{"formula": "O vacancy in amorphous In–Ga–Zn–O with a cation ratio In:Ga:Zn of 1:1:2", "case": "mean over 5 sites with 2 Ga + 1 Zn around the O site", "xc": "HSE06 hybrid DFT", "remark": "a learned potential made the glass; probably too shallow; leaves out levels buried in the valence band; some of its traps are shallow in r2SCAN, and may ionise in a larger cell", "filled KS defect level vs. CBM, q = 0 [eV]": -1.75}
{"formula": "V_O in low-density a-InGaZnO₄ (5.24 g/cm³)", "case": "mean over 3 sites with 1 Ga + 2 Zn around the O site", "xc": "HSE06 hybrid DFT", "remark": "a learned potential made the glass; probably too shallow; leaves out levels buried in the valence band", "filled KS defect level vs. CBM, q = 0 [eV]": -1.67}
{"formula": "V_O filled by one H in amorphous Ga-Zn-O, Ga:Zn = 1:2", "case": "mean over sites", "xc": "HSE06 hybrid DFT", "remark": "a learned potential made the glass; not checked against measurements; leaves out levels buried in the valence band, so may be too shallow; some of its traps are shallow in r2SCAN, and may ionise in a larger cell", "filled KS defect level vs. CBM, q = -1 [eV]": -1.23}